Computed values

formula	symmetry	system	method	result
Na2Zn15Al2	R-3m	wavelength: 633, thickness: 10	GGA-PBEsol	mean absorption of a small sphere in water from 400 to 700 nm 7.2 μm² per μm³; mean absorption of a small sphere in water from 700 to 1350 nm 2.2 μm² per μm³; mean ε2 of the transitions between bands from 800 to 2500 nm 78.5
Cu2 Ge1 S1 Te3 Zn1	Cm	-	r²SCAN+rVV10	mean absorption of a small sphere in water from 400 to 700 nm 7.2 μm² per μm³
TiMn<sub>2</sub> Laves phase	-	-	r²SCAN	mean absorption of a small sphere in water from 400 to 700 nm 11.2 μm² per μm³
Fe2 Nb4 O11 Sr3	P4/mmm	wavelength: 633, thickness: 10	r²SCAN	mean absorption of a small sphere in water from 400 to 700 nm 18.1 μm² per μm³; mean absorption of a small sphere in water from 700 to 1350 nm 16.9 μm² per μm³; mean ε2 of the transitions between bands from 800 to 2500 nm 7.4